DFT results

CSi$_{2}$Ge$_{2}$ in Cm, No. 8 by r²SCAN → formation energy 0.27 eV per atom